First-principles data

Compound; Method; Remark; Result
LaCu₂ in contact with GaN (000-1); r2SCAN with HSE06 band edges; this method failed its lab check; "electron barrier 0.72 eV; hole barrier 2.44 eV"
a-Ca₀.₇Ta₀.₃O₁.₄₅/GaN interface; dielectric-dependent PBE0; a learned potential made the glass; computed insulator gap 5.932 eV
monoclinic Nb₂Se₃ (10-1) on top of cubic Cu₃NbSe₄ (110); r2SCAN+rVV10; -; "shortest distance across 2.35 Å; interface dipole 0.04 eV"
YAl0.25In0.75O3/KNbO3 on SrTiO3(001); a dielectric-dependent hybrid + SOC; -; "hole barrier from the first layer into the second 0.258 eV; computed first layer's gap 5.338 eV; computed second layer's gap 2.983 eV"
crystalline Mo₃VC₄/a-Al₂O₃ interface, with 2 O/nm² at the interface; r2SCAN with HSE06 band edges; "a learned potential made the glass; doubtful"; hole barrier 3.947 eV
a-Ti₀.₇Sc₀.₃O₁.₅₉N₀.₁₈/MoS₂ monolayer interface; dielectric-dependent PBE0; "a learned potential made the glass; this method failed its lab check"; computed insulator gap 4.103 eV
In (101)–SrO-terminated SrTiO₃ (001) (cubic perovskite structure) interface; r2SCAN+rVV10 with HSE06 band edges; -; electron barrier 0.37 eV
Ta₂Se in contact with diamond (001); r2SCAN meta-GGA; -; interface energy 3.54 J/m²
Au (111)–Sr-terminated SrZrO₃ (101) (orthorhombic perovskite structure) interface; r2SCAN+rVV10; -; spacing 2.57 Å
tetragonal AgIn₅Se₈ (001) on top of tetragonal PrOBr (001); r2SCAN+rVV10; -; "work of separation 0.36 J/m²; shortest distance across 3.01 Å; interface dipole -0.13 eV"
RhO₂ in contact with CdS (0001); r2SCAN with HSE06 band edges; this method failed its lab check; "electron barrier 0.67 eV; hole barrier 1.49 eV"
monoclinic AlNbO₄ (20-1) on top of trigonal Si₃N₄ (10-10); r2SCAN+rVV10; -; "work of separation 2.30 J/m²; shortest distance across 1.59 Å; interface dipole -0.79 eV"
crystalline Hf3TaC4 on amorphous HfO2; r2SCAN with HSE06 band edges; "a learned potential made the glass; doubtful"; hole barrier 3.887 eV
orthorhombic YAlO₃ (110) on top of hexagonal Ru (0001); r2SCAN+rVV10; this method missed its lab check; "static permittivity of the film's bulk crystal along the normal 16.0; electronic permittivity of the film's bulk crystal along the normal 3.86"
crystalline AlTi/a-HfO₂ interface, with 4.5 O/nm² at the interface; r2SCAN meta-GGA; a learned potential made the glass; "work function of the parted electrode 4.281 eV; unrelaxed work of separation 3.157 J/m²"
R32 Ni3Se2(01-12) on P21/m ZrS3(001); r2SCAN+rVV10 with HSE06 band edges; this method failed a lab check: a barrier's change between two metals on one substrate; "electron barrier 0.28 eV; hole barrier 1.69 eV"
monolayer WTe₂ stacked on monolayer PtS₂; r2SCAN+rVV10 with HSE06 band edges; -; electron barrier from the lower sheet into the upper 0.536 eV
Ir (111)–Al₂SiO₅ (101) (andalusite structure) interface; r2SCAN+rVV10; this method failed a lab check: a work of adhesion's change between two substrates; "work of separation 0.87 J/m²; work of adhesion (at most twice the metal's surface energy) 0.87 J/m²; contact angle 134 degrees"
Cr₃Ge in contact with GaSb (001); r2SCAN meta-GGA; -; interface energy 1.60 J/m²
chalcopyrite AgAlTe₂ (110) on top of cubic PbSe (110); r2SCAN+rVV10; -; "work of separation 0.81 J/m²; shortest distance across 2.38 Å; interface dipole 0.64 eV"
Pt3Sn(111) on SnO2(110) (rutile structure); r2SCAN+rVV10; this method failed a lab check: a work of adhesion's change between two substrates; "work of separation 1.39 J/m²; work of adhesion (at most twice the metal's surface energy) 1.39 J/m²; contact angle 101 degrees"
orthorhombic Y₃Ge₅ (001) on tetragonal ThOSe (001); r2SCAN+rVV10 with HSE06 band edges; this method failed a lab check: a barrier's change between two metals on one substrate; "electron barrier -0.10 eV; hole barrier 1.41 eV"
Pm-3m ErMg(100) on Pnma LaRhO3(100); r2SCAN+rVV10; this method failed a lab check: work of separation; work of separation 5.88 J/m²
Pbam Ru5Si3(010) on Fddd Sc2Se3(001); r2SCAN+rVV10; -; "shortest distance across 2.40 Å; interface dipole 0.04 eV"